Calculated properties

formula & symmetry & system & theory & remark & net μ$_{spin}$ per cell [μB] & largest local spin magnetic moment μ$_{spin}$ [μB] \\
\hline
CaSeO$_3$ & P2$_1$/c & In on the Se site, site fraction 1/8 & r2SCAN+D4 & - & 1 & 0.376 \\
V$_2$CaO$_5$ & Pmmn & S on the O site (next to 1 V), site fraction 1/20 & Hartree-Fock & not the ground state & 8 & 1.603 \\
ZnMg$_7$O$_8$ & Pmmm & N on the O site (site 1 of 4), site fraction 1/16 & PBEsol & - & 0.999 & 0.448 \\
Y2Sc3GaN6 & C2/m & neutral Sc vacancy (site 1 of 2), 36-atom cell & MS0 & doubtful: the moment doesn't fit the electron count, so bands are partly filled on this k-mesh & 2.341 & 0.264 \\